Simulation summary

monoclinic VOF (P2_1/c) / r2SCAN+U / local magnetic moment on V: 1.51 Bohr magnetons / local magnetic moment on O: -0.06 Bohr magnetons
rhombohedral CaHfO3 (R-3c) / r2SCAN meta-GGA / Hf NQCC (absolute value): 573 MHz / highest nuclear quadrupole resonance frequency of hafnium: 123 MHz / EFG Vzz (O): 1.48 ×10²¹ V/m² / asymmetry parameter of the electric field gradient at O: 0.17 / O NQCC (absolute value): 0.913 MHz / highest nuclear quadrupole resonance frequency of oxygen: 0.272 MHz
orthorhombic In5Sb (Amm2) / r2SCAN meta-GGA / L* value: 93 / CIE a*: 0.00 / CIELAB b*: 0.00 / C* (CIELAB color): 0.00
tetragonal Mg4Pd4Pt5 (I4/m) / r2SCAN meta-GGA / Pd 4d partial density of states at the Fermi level per eV per Pd atom: 0.44 / Pt 5d partial density of states at the Fermi level per eV per Pt atom: 0.59
rhombohedral AlSn4Sb5 (R3m) / r2SCAN + spin-orbit coupling / spin splitting ΔEVB: 50 meV / spin-orbit-induced spin splitting in the conduction band: 0.00 meV / conduction-band spin-splitting constant α: 0.17 eV Å
orthorhombic Rb2CuCl4 (Cmce) / r2SCAN+rVV10 / net spin moment: 0.14 μB/atom
hexagonal BaMgCu (P-62m) / r2SCAN meta-GGA / interband contribution to ε2 at 3 eV: 6.8 / interband contribution to ε2 at 5 eV: 2.5
orthorhombic K3LiSi4 (Pnma) / r2SCAN shifted to the HSE06 gap / refractive index extrapolated to infinite wavelength: 2.70 / high-frequency dielectric constant: 7.29 / optical constant n at 589 nm: 3.37 / long-wavelength birefringence: 0.127 / double refraction for 589 nm light: 0.426 / direct optical absorption onset E_onset at 1 μm⁻¹: 2.24 eV
InSbTe3 (Pnma) / r2SCAN + spin-orbit coupling / spin splitting ΔEVB: 0.00 meV / coefficient α of the SOC-induced valence-band spin splitting: 0.00 eV Å / spin-orbit-induced spin splitting in the conduction band: 0.00 meV / conduction-band spin-splitting constant α: 0.00 eV Å
hexagonal La10Si3Sb3 (P-62m) / r2SCAN meta-GGA / mean La Bader volume: 27.7 Å³ / mean Si Bader volume: 36.6 Å³ / mean Sb Bader volume: 39.9 Å³
tetragonal RbBa4P3O (I4/mcm) / r2SCAN + spin-orbit coupling / spin splitting ΔEVB: 0.00 meV / coefficient α of the SOC-induced valence-band spin splitting: 0.00 eV Å / spin-orbit-induced spin splitting in the conduction band: 0.00 meV / conduction-band spin-splitting constant α: 0.00 eV Å
cubic double perovskite Rb2NaBiF6 / HSE06 hybrid DFT / calculated band gap: 6.41 eV